Calculated properties

[PET-OMat-S (machine-learned potential)] Ta2PtAl3 in P63/mmc, (10-10) surface, 13.4 Å film: surface energy = 1.84 J/m2
[GGA-PBEsol] tetragonal AgCuPS4 in I-4, arsenic atom occupying a phosphorus lattice site, 1 of 5 replaced: density of states within about 0.4 eV of the Fermi level = 0.585 states/eV per atom
[MACE-MPA-0 (machine-learned potential)] trigonal CdHg2ZnS4 in P3m1: formation energy = -0.40 eV/atom
[GGA-PBEsol] theta-Al2Cu, lithium atom occupying an aluminum lattice site, 3.12% Li substitution: density of states within about 0.4 eV of the Fermi level = 0.335 states/eV per atom
[HISS] orthorhombic FeNi2 in Cmcm: computed band gap = 0.00 eV
[PET-MAD-S 1.6+D3(BJ) (machine-learned potential)] monoclinic ordered In0.25Ga0.75Se in P2/m, two-dimensional crystal, 1 ML: cleavage energy = 0.30 J/m2
[BLYP] trigonal K2PbSnAs2 in P3m1: lowest optical phonon at the zone centre (negative if imaginary) = 25.68 cm⁻¹
[r²SCAN] (11-20)-oriented rhombohedral ordered InP0.25As0.75 surface in R-3m, t_film = 7.9 Å: density of states within about 0.2 eV of the Fermi level = 0.338 states/eV per atom
[GGA-PBEsol] tetragonal ordered PbS0.5Se0.5 in P4/mmm, neutral selenium-on-sulfur antisite defect, 32-atom supercell, referenced to the pure elements: formation energy = 0.00 eV
[r²SCAN] monoclinic ordered MnAl0.75Ga2.25 in P2/m (remark: doubtful: it includes the strain energy of another functional's geometry): formation energy = -0.10 eV/atom
[LDA] trigonal Mo3SnS7Te in P3m1, antimony atom occupying a molybdenum lattice site (site 1 of 3), 16.7% Sb substitution: density of states within about 0.4 eV of the Fermi level = 0.160 states/eV per atom
[r²SCAN] LuF3 in Pm-3m, neutral F interstitial, 32-atom cell: net spin moment of the cell = 1 μB, largest spin moment on one atom = 0.482 μB
[LDA] monoclinic Y4SiPTe2 in P2/m, neutral carbon at an interstitial site, 32-atom supercell, referenced to the pure elements (remark: doubtful: it includes the strain energy of another functional's geometry): formation energy = 1.79 eV
[GGA-PBEsol] (110)-oriented tetragonal RuPt4Pd surface in P4/mmm, t_film = 5.8 Å: work function = 5.51 eV
[BEEF-vdW] tetragonal Sr8Ca in I4/mmm: density of states within about 0.2 eV of the Fermi level = 1.312 states/eV per atom
[GGA-PBEsol] triclinic AgZnPSO3 in P1: static dielectric constant = 7.7